Computed values

According to r2SCAN+U, AlVO4 [C2221] has a net magnetic moment of 0.0 μB per atom.
According to r2SCAN+U, WBO$_{4}$ [I4$_{1}$/amd, #141] (temperature: 300) has a share of the heat-carrying phonons' scattering that is by four-phonon collisions at 300 K by the Boltzmann equation in r2SCAN+U of 2.8 %, a free path beyond which half of the heat is carried at 300 K by the Boltzmann equation in r2SCAN+U of 146.5 nm and a rise in the lattice thermal conductivity in r2SCAN+U at 300 K with one isotope of each element of 1.5 %.